r2SCAN+rVV10 run on monoclinic InGaAl3Sb5 (#8), under biaxial strain of -0.8% in the (001) plane finished: effective mass of electrons = 0.17 m0
DFT-HSE06 run on tetragonal PdCu2Ag (#123) finished: cell volume per atom = 14.1 Å³/atom
DFT-PBEsol run on hexagonal ScInO3 (#194) (remark: without LO-TO splitting) finished: highest-frequency Γ mode without LO–TO splitting = 634 1/cm
DFT (LDA) run on triclinic C7H5Br2NO2 (#2) finished: calculated minimum direct band gap = 2.758 eV